First-principles data

MnAg4O3S (space group P1) was studied in r²SCAN+rVV10, where its cell volume per atom equals 14.7 Å3/atom.
Within r²SCAN, Hf2ZnO5 (space group P63/mmc) is found to have a cell volume per atom of 13.4 Å3/atom.